DFT results

monoclinic RhAg2Au8 (No. 12) by r2SCAN → states at the Fermi level 0.34 per eV per atom
triclinic C15H17F2NO (No. 2) by r2SCAN+rVV10 → nearest neighbours (C–H) 1.08 Å, nearest neighbours (C–F) 1.36 Å, nearest neighbours (C–C) 1.39 Å, nearest neighbours (C–N) 1.45 Å, nearest neighbours (C–O) 1.45 Å
Ca3In3SnBi2 (P-62m) by r2SCAN+rVV10 → band centre from the Fermi level (filled shells, Sn 5p) -3.54 eV, electrons per atom (filled shells, Bi 6s) 1.8, band centre from the Fermi level (filled shells, Bi 6s) -11.30 eV, electrons per atom (filled shells, Bi 6p) 4.1, band centre from the Fermi level (filled shells, Bi 6p) -2.87 eV
cubic Rh2ZnSn (No. 225) by r2SCAN → permittivity at 633 nm (ε1) 3.6, permittivity at 633 nm (ε2) 16
monoclinic Ca2(O2)Br3 (No. 12) by r2SCAN+rVV10 → distance to the next valence band of its spin 0.09 eV
RbAuPuTe3 (Cmcm) by r2SCAN+rVV10 → mean Bader charge (Rb) 0.79 e, mean Bader charge (Au) -0.40 e, mean Bader charge (Pu) 1.60 e, mean Bader charge (Te) -0.66 e
orthorhombic Ca2In3Sn (No. 25) by r2SCAN → shear modulus 14.0 GPa, Young's modulus 37.8 GPa, Poisson ratio 0.35, density 5.59 g/cm³, hydrostatic bulk modulus 40.7 GPa, universal anisotropy index 4.0
Zr2Mo3Si4 (Pnma) by r2SCAN → calculated band gap 0.00 eV
tetragonal Y2TiAu3Al4 (No. 115) by r2SCAN → energy of formation -0.67 eV per atom
cubic Ra2OsH6 (No. 225) by r2SCAN → distance to the next valence band 0.00 eV
CaRhSi2 (Cmcm) by r2SCAN → energy of formation -0.78 eV per atom
trigonal Ta6C5 (No. 151) by r2SCAN → nearest neighbours (Ta–C) 2.12 Å
Zn5Ga2Al (Pbam) by r2SCAN → states at the Fermi level per eV per atom of its element (Zn 3d) 0.011, states at the Fermi level per eV per atom of its element (Ga 4s) 0.079, states at the Fermi level per eV per atom of its element (Ga 4p) 0.35, states at the Fermi level per eV per atom of its element (Al 3p) 0.26
tetragonal PrFe2Si2 (No. 139) by r2SCAN → resistivity times mean free path along worst axis 23.7 ×10⁻¹⁶ Ω m², spin polarisation of current 79 %
Ba2TaN3 (Cmce) by r2SCAN shifted to the HSE06 gap → onset of direct absorption at 1 per μm 3.09 eV, calculated onset above band gap 0.21 eV, onset of direct absorption at 10 per μm 3.39 eV, direct absorption at 589 nm 0.00 per μm, efficiency of an ideal solar cell 0.5 μm thick by direct absorption 4.0 %
tetragonal LaSe2 (No. 139) by r2SCAN+rVV10 → field gradient Vzz (La) -0.53 ×10²¹ V/m², field gradient's asymmetry (La) 0.00, quadrupole coupling size (La) 2.63 MHz, highest NQR line (La) 0.563 MHz
triclinic MgMo2O2(PO4)2 (No. 1) by r2SCAN+U shifted to the HSE06 gap → refractive index at 589 nm (at 21° from a) 2.15, refractive index at 589 nm (at 50° from b) 2.28, refractive index at 589 nm (at 40° from b) 1.92
Sr2Ca2In2N (I41/amd) by r2SCAN → nearest neighbours (Ca–N) 2.49 Å, nearest neighbours (Sr–N) 2.52 Å, nearest neighbours (In–In) 3.31 Å
tetragonal RaSr4Ti5O15 (No. 123) by HSE06 → calculated band gap with spin-orbit coupling 3.17 eV
tetragonal Sr2ScMg3Sn4 (No. 115) by r2SCAN → quadrupole coupling size (Sc) 0.368 MHz, highest NQR line (Sc) 0.079 MHz
monoclinic Y4GaAsSe2 (No. 10) by r2SCAN → reflectance (450 nm) 31 %, reflectance (550 nm) 31 %, reflectance (633 nm) 34 %, reflectance (650 nm) 34 %
cubic Y3Rh8Sb4 (No. 225) by r2SCAN → bulk modulus 159 GPa
hexagonal Zr6MnSi2 (No. 189) by r2SCAN+SOC → spin magnetisation 0.14 T
monoclinic TlAgRuF6 (No. 5) by r2SCAN → electron density of states mass 27 m_e, effective density of conduction states at 300 K 3.6e+21 per cm³, distance to the next conduction band of its spin 0.00 eV, hole mass 12 m_e, hole density of states mass 12 m_e, effective density of valence states at 300 K 1e+21 per cm³